SrAs3 (C2/m, #12) was studied in OFR2 (remark: doubtful: it includes the strain energy of another functional's geometry), where its E_form equals -0.67 eV per atom.
NiAlS2 (I-42d) was studied in LAK (remark: doubtful: it includes the strain energy of another functional's geometry), where its E_form equals -0.91 eV per atom.
Within DFT (LDA), Al2B4As3PSb2 (Cm, #8) (remark: doubtful: it includes the strain energy of another functional's geometry) is found to have an E_form of 0.08 eV per atom.
Ba3AsPS8 (P3m1, #156) was studied in PET-OMAD-S (machine-learned potential), where its E_form equals -1.20 eV per atom.